With DFT-PBEsol, we obtain for ordered Ba0.5Ca0.5Ni2Ge (space group P-6m2, hexagonal) a density of states within about 0.2 eV of the Fermi level of 0.675 states/eV per atom, a shear modulus (Hill average) of 33.26 GPa, a Young's modulus (Hill average) of 87.40 GPa, an elastic constant C11 of 188.7 GPa, an elastic constant C12 of 74.70 GPa and an elastic constant C13 of 27.66 GPa.
Calculations on the Sn_Cu defect in Al3Cu2 (space group P-3m1, trigonal) (1 in 12) with DFT-r2SCAN (remark: doubtful) yield a substitution energy of 3.11 eV.
Calculations on a slab cut parallel to the (110) plane of Pt4Ta3 (about 7 Å thick) with DFT-PBEsol yield a density of states within about 0.2 eV of the Fermi level of 0.643 states/eV per atom.
Calculations on the (100) surface of AlYN2 (space group Pna21, orthorhombic) (11.9 Å film) with DFT-HSE06 yield a calculated smallest direct gap of 2.254 eV.
Calculations on the (11-20) surface of Al5Ni (space group P-3m1, trigonal) (7.0 Å film) with DFT-r2SCAN yield a mean distance to the nearest neighbour of 2.571 Å, a distance between the film's outermost nuclei of 5.625 Å and a shortest distance between two atoms of 2.323 Å.
Calculations on the (110) surface of Pb4GeTe5 (space group I4, tetragonal) (7.1 Å film) with DFT-HSE06 yield an electron affinity of 3.25 eV.
With HSE06+D3, we obtain for a free-standing 2D crystal of ZnPS3 (space group P-1, triclinic) (1 layer) an electron affinity of 2.80 eV.
Calculations on Cd substituting for Pd (site 1 of 2) in D022 NbPd3 (space group I4/mmm) (1 in 27) with r2SCAN+SOC yield a substitution energy of 0.76 eV.
With DFT-r2SCAN, we obtain for Ga substituting for Zn in MgNi4Zn (space group F-43m) (1 in 4) a substitution energy of -0.23 eV.
With DFT-r2SCAN, we obtain for the Ag_Ru defect in Al3CoRu2 (space group P-3m1, trigonal) (1 in 12) (remark: doubtful) a substitution energy of 0.86 eV.
Calculations on CdSrCs2Cl6 (space group Fm-3m, cubic) with r2SCAN+D4 yield a calculated widest gap near the Fermi level of 4.910 eV and a calculated gap between filled and empty levels of 4.910 eV.
Calculations on the (11-20) surface of Cu4ScP2 (space group R-3m, rhombohedral) (7.8 Å film) with r2SCAN+rVV10 yield a surface energy of 1.44 J/m2.
With DFT-HSE06, we obtain for the Ni_Ti defect in strontium titanium oxide (SrTiO3) (space group Imma, orthorhombic) (1 in 6) (remark: doubtful: it includes the strain energy of another functional's geometry) a substitution energy of 8.45 eV.
With DFT-HSE06, we obtain for the neutral V_Zn defect in ZnIr7 (space group Fm-3m, cubic) (32-atom cell, Zn-rich) (remark: doubtful: it includes the strain energy of another functional's geometry) a defect formation energy of 2.67 eV.
With DFT-HSE06, we obtain for the neutral S_Se defect (site 1 of 7) in ordered Cd0.75Zn0.25S0.125Se0.875 (space group P3m1, trigonal) (48-atom cell, from the pure elements) a defect formation energy of 0.07 eV.
With MACE-MPA-0 (machine-learned potential), we obtain for AlGa2InP3N (space group Cm, monoclinic) a volume of 19.3 Å³/atom.
Calculations on the Br_Se defect (site 5 of 5) in Pt3ZrSe5Te3 (space group P3m1, trigonal) (1 in 15) with DFT-HSE06 yield a density of states within about 0.4 eV of the Fermi level of 0.286 states/eV per atom.
With r2SCAN+SOC, we obtain for Hg substituting for Zn (site 1 of 3) in MgLa2Pt3Zn4 (space group C222) (1 in 12) a density of states within about 0.4 eV of the Fermi level of 0.495 states/eV per atom.
With LAK, we obtain for ordered AgZn2Al0.5Ga0.5O4 (space group Amm2, orthorhombic) a mean electron mass of 0.25 m_e.
Calculations on TlHgCsCl6 (space group P312, trigonal) with DFT-PBEsol (remark: without LO-TO splitting) yield a top optical phonon of 241 cm-1.
Calculations on the neutral Sr_Mg defect in ordered Sr0.25Ca0.75Mg (space group P4/mmm, tetragonal) (32-atom cell, from the pure elements) with DFT-r2SCAN yield a defect formation energy of 0.65 eV.
Calculations on the (111) surface of Cu3Si (space group Pm-3m) (8.3 Å film) with DFT-r2SCAN yield a density of states within about 0.2 eV of the Fermi level of 0.337 states/eV per atom.
With MACE-MPA-0 (machine-learned potential), we obtain for the Au_Mg defect in BeMgSi2P4 (space group I-4, tetragonal) (1 in 4) a substitution energy of 1.00 eV.
Calculations on In2CdAlAg4La2 (space group P4mm, tetragonal) with DFT-r2SCAN yield an energy of formation of -0.33 eV/atom.
Calculations on the (110) surface of AlCuNiIr (space group F-43m, cubic) (4.1 Å film) with BEEF-vdW yield a work function of 4.99 eV.
With WC, we obtain for Hf3Si2 (space group P4/mbm, tetragonal) a density of states within about 0.4 eV of the Fermi level of 0.641 states/eV per atom.
Calculations on SnZrAg6Se8 (space group Amm2, orthorhombic) with MS1 yield a calculated band gap of 0.00 eV.
Calculations on GaZnPdIr2FeTi2 (space group I212121, orthorhombic) with DFT-PBEsol yield a volume of 13.6 Å³/atom.
With DFT-r2SCAN, we obtain for the (11-20) surface of Cu2LaSrSb2 (space group P-3m1, trigonal) (6.6 Å film) a density of states within about 0.2 eV of the Fermi level of 0.453 states/eV per atom.
Calculations on the (10-10) surface of IrLaSb (space group P-62m, hexagonal) (6.5 Å film) with DFT-PBEsol yield a density of states within about 0.2 eV of the Fermi level of 0.675 states/eV per atom.
With DFT-HSE06, we obtain for HfZr7C4N (space group R3m) an energy of mixing from Hf8C4N and Zr8C4N in the R-3m structure of -1.165 meV/atom.
With DFT-r2SCAN, we obtain for the (001) surface of CuCo8 (space group I4/mmm, tetragonal) (3.5 Å film) a density of states within about 0.2 eV of the Fermi level of 0.657 states/eV per atom, a spin polarisation near the Fermi level of -57.84 % and a largest spin moment on one atom of 2.003 μB.